First-principles data

Q: What does r2SCAN+SOC give for a neutral C interstitial defect (Cᵢ) in SrPt₆Ga₄ [P-6m2] (supercell size: 33 atoms, reference: pure elements)?
A: The formation enthalpy is 3.4 eV.

Q: What does rSCAN give for the (11-20) facet of wurtzite aluminum arsenide (t_film = 6.0 Å)?
A: The EA is 4.4 eV.
Experimentally, AlAs (F-43m) has an electron affinity of 3.5 eV (approximate value).

Q: What does HSE06 hybrid DFT give for Ga3PAsSb [Cmc21]?
A: The formation enthalpy is -0.4 eV per atom.

Q: What does r2SCAN+D3(BJ)-ATM give for ordered Mg₀.₄Zn₀.₆Se [I-4m2] (remark: doubtful: it includes the strain energy of another functional's geometry)?
A: The formation enthalpy is -1.1 eV per atom.

Task: estimate the r2SCAN meta-GGA result for a neutral native As interstitial (Asᵢ) in In₃NPAs [Cm] (36-atom simulation cell) (remark: doubtful: the moment doesn't fit the electron count, so bands are partly filled on this k-mesh).
Answer: calculated E_gap (HOMO-LUMO) 0.000 eV

Q: What does vdW-DF3-opt2 give for MgAg₂GeS₄ [I-4] (remark: doubtful)?
A: The hole effective mass m_h* harmonically averaged over directions is 0.671 m0.

Q: What does PET-MAD-S 1.6 (machine-learned potential) give for TaVB₂ [Pm]?
A: The mean atomic volume is 10 Å3/atom.

Q: What does r2SCAN meta-GGA give for YOs₃B₂ [P6/mmm]?
A: The cell parameter a is 5.524 Å and the lattice constant c is 3.024 Å.

Q: What does DFT (PBEsol) give for an Ag-on-Si substitution (AgSi) in wurtzite-stannite MgCu₂SiSe₄ (1 out of 4)?
A: The ΔE_sub is 2.3 eV.

Task: estimate the HSE06 hybrid DFT result for the (10-10) surface of FeCoSi [P-62m] (15.2 Å film) (remark: doubtful: it includes the strain energy of another functional's geometry).
Answer: specific surface energy 2.3 J/m²

Q: What does MACE-MPA-0+D3(BJ) (machine-learned potential) give for the (100) facet of KSmPdO₃ [C2/m] (t_film = 6.3 Å)?
A: The specific surface energy is 0.9 J/m².

Q: What does optB88-vdW give for the (110) facet of YScPt₂ [Fm-3m] (t_film = 9.5 Å) (remark: doubtful: it includes the strain energy of another functional's geometry)?
A: The specific surface energy is 1.2 J/m².

Task: estimate the r2SCAN meta-GGA result for a W-on-Mg substitution (W_Mg) (site 1 of 2) in magnesium orthovanadate (Mg₃V₂O₈) [Cmce] (1 out of 6).
Answer: M_tot per cell 4 μ_B

Q: What does HSE06 hybrid DFT give for the (100) facet of YSc₄AlN₆ [C2/m] (t_film = 9.5 Å)?
A: The VBM depth below vacuum is 3.7 eV.

Task: estimate the SevenNet-l3i5 (machine-learned potential) result for Sr2PdNiAs4 [Amm2].
Answer: K_0 70 GPa

Task: estimate the r2SCAN+rVV10 result for the (10-10) facet of MgZrAl [P-62m] (t_film = 6.8 Å).
Answer: density of states within about 0.2 eV of the Fermi energy 1.008 states/eV per atom

Q: What does DFT (PBEsol) give for Rh₅CoAl₄ [P4/mmm]?
A: The calculated band gap E_g is 0.0 eV.

Task: estimate the DFT (PBEsol) result for the (010) facet of BaSr₂RhO₅ [Immm] (t_film = 5.9 Å).
Answer: net spin moment 0.1 μ_B/atom

Q: What does r2SCAN meta-GGA give for the (10-10) facet of MgSc₂SnO₆ [P-3m1] (t_film = 8.7 Å)?
A: The EA is 3.7 eV.

Task: estimate the MACE-MPA-0 (machine-learned potential) result for MoCoNi₂ [Cmcm].
Answer: mean atomic volume 12 Å3/atom

Q: What does BLYP give for Zn₂ZrTi₂SnO₁₀ [Cm] (remark: doubtful: it includes the strain energy of another functional's geometry)?
A: The ΔE_mix vs. Cm Zn₂ZrTi₃O₁₀ and Cm Zn₂ZrSn₃O₁₀ is 23.44 meV per atom.

Task: estimate the DFT-LDA result for a Si-on-As substitution (SiAs) in chalcopyrite zinc tin arsenide (1 out of 16) (remark: doubtful: it includes the strain energy of another functional's geometry).
Answer: ΔE_sub 1.2 eV

Task: estimate the DFT (PBEsol) result for a Se-on-O substitution (SeO) (next to 2 Cu) in distrontium cuprate (Sr₂CuO₃) [Immm] (1 out of 15).
Answer: ΔE_sub 3.9 eV

Q: What does HSE06 hybrid DFT give for CrCoP [Pnma] (remark: doubtful: it includes the strain energy of another functional's geometry)?
A: The formation enthalpy is -0.4 eV per atom.